{"formula": "glassy InGaZnO4", "case": "Ga atom (bonded to 6 O; 3.79 Å from the defect) at interstitial H (charge +1; as a hydroxyl; nearest metals Zn at 2.3 Å, In at 2.5 Å, Zn at 2.6 Å, Ga at 2.6 Å and Zn at 2.8 Å)", "xc": "HSE06 on r2SCAN geometries", "remark": "such values missed their lab check; a learned potential made the glass", "nuclear quadrupole coupling constant C_Q of ⁷¹Ga [MHz]": 11.3}